DFT results

AlH3F adspecies on the Al termination of Al3Ti(110) by optB88-vdW//rev-vdW-DF2 (remark: the same calculation in rev-vdW-DF2 missed its lab check; some starts fell apart, so it may be short-lived) => formation energy relative to Al(s), HF(g) and H2(g) -2.51 eV
gaseous c-C4F8O⁺, doublet, cation of: octafluorotetrahydrofuran by ωB97X-D3(BJ) => maximum Hirshfeld N_α − N_β on one F atom 0.10, lowest Hirshfeld spin population among the carbon atoms 0.01, maximum Hirshfeld N_α − N_β on one C atom 0.28, unpaired spin population on oxygen from Hirshfeld analysis 0.12
amorphous InZnO_x (In/Zn = 1/1), O atom (bonded to 2 In and 2 Zn; to 1 In and 2 Zn without the defect; 2.62 Å from the defect) at interstitial H (charge -1; as H on metal; nearest metals In at 1.8 Å, Zn at 2.3 Å, Zn at 2.6 Å, Zn at 2.7 Å and In at 3.2 Å) by r2SCAN meta-GGA (remark: not checked against measurements; a learned potential made the glass; usually not the lowest form at this charge; without the cell's charged background, about 0.2 eV higher per unit of positive charge; with the core hole its sign may differ) => initial-state O 1s core-level shift (CLS) from the mean O binding energy in the defect-free film -0.11 eV, initial-state O 1s core-level binding energy shift relative to the same atom in the defect-free structure 0.25 eV
ZnInGaO4 [R3m], Si on Ga's site by HSE06 hybrid DFT => shortest Si–O separation, defect charge +1 1.72 Å, displacement of Si from the lattice site in charge state +1 0.02 Å